Task: estimate the LC-ωPBE-D3(BJ)/SMD//B3LYP-D4 result for OH⁻/N(CH<sub>3</sub>)<sub>4</sub>⁺ etching of the Si-H bond of Si(OH)<sub>3</sub>-H in water (3 more waters included explicitly, 1 mol dm⁻³ etchant with its components already associated, proceeds associatively, not by the lowest path found) (remark: this method missed its lab check).
Answer: effective activation Gibbs energy at 25 °C (maximum rise above the lowest preceding minimum, reactants included) 58.1 kJ/mol